According to harmonic transition-state theory on rev-vdW-DF2, the reaction SiI2OCH3* → SiIOCH3* + I* on Si-terminated ZrSi2(021) (axes c < a < b) (remark: this method missed its lab check on barriers) has a 200 °C forward rate constant, log10(k/s⁻¹) of 11.1, a 300 °C forward rate constant, log10(k/s⁻¹) of 11.4, a 400 °C forward rate constant, log10(k/s⁻¹) of 11.7 and a log10 of the backward rate constant in site⁻¹ s⁻¹ at 300 °C and unit coverages of 4.9.
At the r2SCAN+rVV10 level, the etch step (*Si)2(*SiH)SiBr + HBr(g) → (*Si)(*SiH)SiBr2 + *SiH (HBr breaking the Si-Si back bond) on H-terminated Si(100)-(2×1) (one H per dimer atom) (1.18 nm² cell) (remark: not checked against measurements) shows a reactant adsorption energy (negative if bound) of -0.18 eV and a product energy relative to the separated reactants of -0.06 eV.
At the r2SCAN+rVV10 level, the etch step NF3(g) → F (on 1 Ga) + NF2 (on 1 Sb) (NF3 breaking its N-F bond) on GaSb(110) (clean surface) (1.58 nm² cell) (remark: not checked against measurements) shows an activation barrier relative to the adsorbed reactants of 0.07 eV, a transition state energy ETS referenced to the free reactants of -0.12 eV, an Ea,rev of 2.01 eV and an overall energy barrier (largest rise from any state to a later one) of 0.07 eV.
At the r2SCAN+rVV10 level, a short-circuited TiN(111)/Hf0.5Zr0.5O2(001)/TiN(111) capacitor with a polar Pca2_1 film and Ti-terminated electrodes (8 cation planes thick, ordered alloy, rock-salt TiN strained to fit the film, abrupt single-domain model, polarization counted from cubic fluorite, with 1/2 O added and 1/2 H added for each outermost cation at its top interface, polarized toward the top interface, at the interface that the polarization points toward) (remark: not checked against measurements; the film reconstructed here) shows a max. height of film O above the film's terminating cation layer of 1.57 Å.